Calculated properties

CoMn in Pm-3m; r²SCAN; net magnetization: 2.02 μB per atom
Ca2Sn3Al in #8; DFT-LDA; mean atomic volume: 25.2 Å³/atom